First-principles data

r2SCAN on r2SCAN+rVV10 geometries run on a free-standing (001) film of 6 cation layers cut from polar orthorhombic (Pca21) Hf0.5Zr0.5O2, polar axis c, Hf and Zr in alternate planes, 1×2 cell, with 2 × (OH⁻ added on the positive face and H⁺ added on the negative face), doped with 1 La for Hf and 1 F for O per 53 Å² cell, dopants in the outermost cation layer at the polarization's negative face (remark: not checked against measurements) finished: solution energy (taking up hexagonal La2O3 and HF and giving off monoclinic HfO2 and H2O) = -2.737 eV per La
PBEsol on r2SCAN+rVV10 geometries run on unsupported (110) slab of rutile TiO2 (space group P42/mnm) containing 6 cation layers, 2×1 surface cell, unpassivated surfaces, 1 La_Ti and 1 F_O co-doping per 38 Å² supercell, dopants in the next-to-outermost cation layer (remark: not checked against measurements) finished: solution energy (taking up hexagonal La2O3 and HF and giving off rutile TiO2 and H2O) = 0.528 eV per La, change on doping in the vacuum-level step (face near the dopants minus far face) = 0.48 eV
PBEsol on r2SCAN+rVV10 geometries run on unsupported (010) nanosheet comprising 6 cationic layers of orthorhombic Pca21-ZrO2, polarization along c, 2×1 supercell of 54 Å², unpassivated, 1 La on Zr sites plus 1 H_i, dopants in the first subsurface cation layer (remark: not checked against measurements) finished: solution energy (taking up hexagonal La2O3 and H2O and giving off monoclinic ZrO2) = -1.013 eV per La, change on doping in the vacuum-level step (face near the dopants minus far face) = -0.06 eV